Simulation summary

When a 2D sheet of Pt1 S6 Sn2 (R-3, No. 148) (1 monolayer) is calculated with r²SCAN+D3(BJ), the formation enthalpy is -0.52 eV/atom.

We ran MS-PBEl on Ga substituting for Si in orthorhombic Ba2SiO4 (Pnma) (1 in 4) and found that its total magnetic moment per cell is 0.999 Bohr magnetons and its highest spin magnetic moment among all atomic sites is 0.309 Bohr magnetons.